Simulation summary

4H-CSi (space group P6_3mc), point defect Pd_Si, 4H polytype, charge -2, spin 1, on the hexagonal site of Si, about C3v symmetry, nucleus: C with 4 Si at 1.87 to 1.91 Å, 4.8 Å from the atom with the most spin, mean of 3 alike | DD-PBE0 on HSE06 geometries (remark: the ground state is unsure) | isotropic HFCC for ¹³C: 2.54 MHz | axial component b of the carbon-13 hyperfine tensor (A∥ = a + 2b): 0.57 MHz | net spin within the atom's Voronoi cell: 0.009 electrons
C (space group Fd-3m), Ag on C's site, charge -2, spin 1/2, about Cs symmetry, nucleus: C with 4 C at 1.49 to 1.56 Å, 1.49 Å from the atom with the most spin, mean of 3 alike | r2SCAN on HSE06 geometries (remark: in a test radical the isotropic part was over 25% off the all-electron value) | isotropic HFCC for ¹³C: -18.5 MHz | axial component b of the carbon-13 hyperfine tensor (A∥ = a + 2b): -0.53 MHz
HfO2 (space group Pca2_1), C_O-H_i complex, charge 0, spin 1/2, on the O site with 3 Hf at a mean 2.10 Å, about C1 symmetry, nucleus: C with 1 H at 1.10 Å and 3 Hf at 2.14 to 2.29 Å, part of the defect and with the most spin | PBEsol on HSE06 geometries (remark: this charge is never the stable one; the electron may be partly the host's own) | isotropic HFCC for ¹³C: 37.4 MHz | axial component b of the carbon-13 hyperfine tensor (A∥ = a + 2b): 56.6 MHz | net spin within the atom's Voronoi cell: 0.598 electrons
α-Al2O3, C_O-Ga_Al complex, charge -1, spin 1/2, about C1 symmetry, nucleus: C with 1 Ga at 1.86 Å and 3 Al at 1.89 to 1.98 Å, part of the defect and with the most spin | PBEsol on HSE06 geometries | isotropic HFCC for ¹³C: 38.5 MHz | axial component b of the carbon-13 hyperfine tensor (A∥ = a + 2b): 62.4 MHz | net spin within the atom's Voronoi cell: 0.700 electrons